Computed values

With r²SCAN, we obtain for V₄GeC₂As (P6̄m2) a volume of 11.8 Å³/atom.